| Compound | Space group | Case | Theory | Remark | Result |
|---|---|---|---|---|---|
| cubic Au1 La2 Zn1 | Fm3̄m | - | r2SCAN | - | La–Au nearest-neighbor distance 3.26 Å; La–Zn nearest-neighbor distance 3.26 Å |
| Sr8NiIn2 | C2/m | - | r2SCAN | - | average volume per atom 44.1 Å3/atom |
| rhombohedral Cl1 Fr2 H1 | R3̄m | - | r²SCAN+rVV10 shifted to the HSE06 gap | - | absorption threshold for vertical transitions at α = 1 μm⁻¹ 4.03 eV; computed onset energy in excess of the band gap Eg 0.31 eV; absorption threshold for vertical transitions at α = 10 μm⁻¹ 4.45 eV; optical absorption coefficient for vertical transitions at a wavelength of 589 nm 0.00 per μm; ideal solar conversion efficiency of a 0.5 micron thick PV cell without phonon-assisted absorption 0.0 % |
| orthorhombic Co2 Ni1 | Cmcm | - | r2SCAN | - | site-resolved magnetic moment (Co) 1.94 μ_B; site-resolved magnetic moment (Ni) 0.77 μ_B |
| Zr5Ag | P4/mmm | - | r2SCAN | - | 4d-projected electron count per Zr site in the occupied bands 3.1; occupied Zr 4d band center relative to the Fermi level -1.44 eV; 4d-projected electron count per Ag site in the occupied bands 9.7; occupied Ag 4d band center relative to the Fermi level -5.38 eV |
| CoAl4B2O10 | P21/c | - | r²SCAN+U shifted to the HSE06 gap | - | refractive index in the long-wavelength limit 1.74; high-frequency dielectric constant 3.01; index of refraction n for 589 nm light 1.75; double refraction at long wavelengths 0.008; Δn(589 nm) 0.009; V-number 81 |
| tetragonal Cu1 F6 K2 Ni1 | P4/mmm | - | HSE06 | - | computed energy gap 2.34 eV |
| orthorhombic Ho1 Pt2 Si1 | Pnma | - | r2SCAN | 4f levels left out | computed SOC-corrected band gap 0.00 eV |
| CrV3O9 | C2/c | - | r²SCAN+U | - | me* (17° from [001]) 1.8 m0; electron effective mass along b 1.9 m0; me* (17° from a*) 3.9 m0 |
| Zr5Mn4Ni | P4/mmm | - | r2SCAN | - | slope of ln(magnetic moment) vs. ln(volume) 0.84; bulk modulus 91.3 GPa |
| tetragonal Ag1 In3 P2 Se2 | P4̄m2 | - | GW (G₀W₀@r²SCAN) | - | VBM quasiparticle weight Z 0.72; quasi-particle pole strength at the conduction band bottom 0.75 |
| rhombohedral B2 Cs1 F8 K1 | R3̄m | - | r2SCAN | - | B–F nearest-neighbor distance 1.40 Å; K–F nearest-neighbor distance 2.66 Å; Cs–F nearest-neighbor distance 3.23 Å |
| VNi14Sn | P4/mmm | - | r2SCAN | - | Drude plasma frequency 2.92 eV; rms Fermi velocity ⟨v_F²⟩^(1/2) 1.82 ×10⁵ m/s; ρ·λ 13.8 ×10⁻¹⁶ Ω m²; smallest principal plasma frequency 2.49 eV; ħω_p (max) 3.11 eV; electrical resistivity times electron mean free path (ρ·λ) for transport along the best axis 12.3 ×10⁻¹⁶ Ω m² |
| monoclinic As1 I1 Se1 | P2₁/c | - | r²SCAN+rVV10 | - | elastic modulus c11 26.9 GPa; elastic modulus c12 4.0 GPa; elastic modulus c13 11.8 GPa; elastic modulus c22 23.3 GPa; elastic modulus c23 11.9 GPa; elastic modulus c33 38.7 GPa |
| trigonal Al12 Cu7 Sr2 | P3̄ | - | r2SCAN | - | average volume per atom 16.8 Å3/atom |
| hexagonal Si5 Sr4 Zn3 | P6̄m2 | - | r2SCAN | - | mean Bader basin volume V_Bader of Sr 19.7 Å^3; mean Bader basin volume V_Bader of Zn 20.8 Å^3; mean Bader basin volume V_Bader of Si 28.5 Å^3 |
| monoclinic O8 Os1 S2 Tl1 | C2/m | - | r2SCAN | - | average QTAIM charge of Tl 0.90 e; average QTAIM charge of Os 1.82 e; average QTAIM charge of S 4.04 e; average QTAIM charge of O -1.35 e |
| tetragonal Au1 Th2 | I4/mcm | - | r2SCAN | - | PDOS(EF) of thorium 6d orbitals per eV per atom of Th 1.04; PDOS(EF) of thorium 5f orbitals per eV per atom of Th 0.38; PDOS(EF) of gold 5d orbitals per eV per atom of Au 0.11 |
| monoclinic Bi1 Ge1 La4 Te2 | P2/m | - | r²SCAN+rVV10 | - | density of states at the Fermi level 0.30 per eV per atom |
| LiPaNS | R-3m | - | HSE06 | - | largest sphere-integrated Pa moment magnitude 0.52 μ_B |
| monoclinic Rh2 Sn5 | C2/c | - | r2SCAN | - | density of states at the Fermi level 0.41 per eV per atom |
| rhombohedral Cr1 Mg2 S8 V3 | R3̄m | - | r²SCAN shifted to the HSE06 gap | - | computed onset energy in excess of the band gap Eg 0.00 eV; absorption threshold for vertical transitions at α = 10 μm⁻¹ 1.93 eV; optical absorption coefficient for vertical transitions at a wavelength of 589 nm 17 per μm; ideal solar conversion efficiency of a 0.5 micron thick PV cell without phonon-assisted absorption 24.8 % |
| orthorhombic Ru6 Ti5 V1 | Immm | - | r2SCAN | - | absorptive part of the interband relative permittivity at 0.5 eV 29; absorptive part of the interband relative permittivity at 0.75 eV 28; absorptive part of the interband relative permittivity at 1 eV 21; absorptive part of the interband relative permittivity at 1.25 eV 21; absorptive part of the interband relative permittivity at 1.5 eV 23; absorptive part of the interband relative permittivity at 2 eV 39 |
| monoclinic Mg1 O4 Pu1 | P2₁/c | - | r²SCAN+U | - | hull distance 85 meV/atom; D_calc 7.15 g/cm³ |
| rhombohedral Ag2 I6 Np1 | R3 | - | r²SCAN+rVV10 | - | largest on-site spin moment (sphere-integrated) 3.19 μ_B |
| rhombohedral Co1 O3 Sn1 | R3̄ | - | HSE06 | - | computed minimum direct energy gap 2.78 eV; computed SOC-corrected band gap 2.75 eV |
| Ag2FeSnS4 | I-42m | - | r2SCAN | - | hydrostatic pressure coefficient of the energy gap 31.3 meV/GPa; computed band-gap deformation potential dE_g/d ln V -1.92 eV; computed aV (lowest direct gap) -0.62 eV; slope of ln(magnetic moment) vs. ln(volume) 0.15; bulk modulus 61.2 GPa |
| PtGaCrO6 | P42nm | - | r2SCAN | - | PDOS(EF) of platinum 5d orbitals per eV per atom of Pt 0.098; PDOS(EF) of gallium 4s orbitals per eV per atom of Ga 0.002; PDOS(EF) of gallium 4p orbitals per eV per atom of Ga 0.003; PDOS(EF) of chromium 3d orbitals per eV per atom of Cr 0.21; PDOS(EF) of oxygen 2p orbitals per eV per atom of O 0.062 |
| TiICl2 | P-1 | - | r²SCAN+U+rVV10 | - | hole effective mass at 20° from [11̄0] 3.4 m0; hole effective mass at 9° from [111̄] 4.6 m0; hole effective mass at 14° from [101] 12 m0 |
| rock-salt TbN | - | - | r2SCAN | - | electron band mass 0.17 m0 |
| monoclinic C₂H₈CuMoN₂O₄ | P2₁/c | - | r²SCAN+rVV10 | - | average QTAIM charge of N -1.13 e; average QTAIM charge of H 0.24 e; average QTAIM charge of Cu 1.19 e; average QTAIM charge of Mo 2.68 e; average QTAIM charge of C 0.34 e; average QTAIM charge of O -1.05 e |
| tetragonal Cr1 Mg1 Ru2 | P4/mmm | Mössbauer hyperfine parameters of 99Ru | r2SCAN | - | isomer shift at Ru nuclei with respect to a metallic Ru absorber -0.11 mm/s; Mössbauer quadrupole coupling of ruthenium 0.07 mm/s; EFG Vzz (Ru) 0.89 ×10²¹ V/m²; asymmetry parameter of the electric field gradient at Ru 0.00 |